Calculated properties

Q³ α-cristobalite SiO2(101) surface (4.9 SiOH nm⁻²), band of the twist of SiH2 bonded to two O (one mode per cell) at the reacting site after the step O-SiH3* + H2O → O-SiH2(OH)* + H2 (earlier: SiH3(NiPr2) binds at O-H and loses NiPr2 as HNiPr2), cell area 1.6 nm² by rev-vdW-DF2 (remark: not checked against measurements; the product may have lower forms) => infrared intensity per cell for polarization perpendicular to the surface 3.0 km/mol
clean Si(001)-(2×1) surface, band of the Si-Si stretch of Si bonded to three Cl and Si (mixed with the symmetric Si-Cl stretch of Cl bonded to Si; one mode per cell) at the reacting site after the step SiHCl3(g) → SiCl3* + H* (at the two atoms of one dimer (bare Si and bare Si)), cell area 2.4 nm² by r2SCAN+rVV10 (remark: not checked against measurements; this method's intensities are noisy on Si and Ge, and weak ones by twofold or more; the product may have lower forms) => infrared intensity per cell for polarization perpendicular to the surface 10 km/mol